Formula  System  Method  Ionization energy [eV]
MoTe₂  two-dimensional crystal  optB86b-vdW  5.06
BiSbSe₂Te  two-dimensional crystal, two layers, turned 180°, Se over Te  LDA  5.56